Simulation summary

Compound & Space group & System & Theory & Result \\
\hline
In$_{3}$AlP$_{2}$As$_{2}$ & Cm & -1% isotropic strain within the (001) plane & GGA-PBEsol & lattice constant a 13.61 Å; lattice constant b 4.122 Å; lattice constant c 7.251 Å; density 4.827 g/cm³; mean distance to the nearest neighbour 2.474 Å; shortest distance from In to its first shell of neighbours 2.525 Å \\
YScGaN$_{3}$ & P3m1 & - & PBE0 & theoretical band gap 2.60 eV \\